| crystal | case | theory | remark | log10 of the equilibrium fractional coverage of the molecular (non-dissociated) precursor state at 250 °C, ignoring its reactions |
|---|---|---|---|---|
| a-SiO₂ with a surface OH coverage of 4.1 per nm² | MoOCl4 adsorbed, cell footprint 1.45 nm², gas pressure set to 10 Pa | transition-state theory on rev-vdW-DF2//r2SCAN+rVV10 | not checked against measurements; one patch of a glass that a learned potential made; the slab has a lower form | -6.7 |